Simulation summary

At the isotropic Eliashberg theory in r2SCAN level, cobalt germanide (CoGe2) (Fm-3m) shows an isotropic Eliashberg Tc of 1.9 K.
According to r2SCAN, the (210) surface of Nb11W5 (Pm-3m) has a surface energy σ of 2.83 J/m2.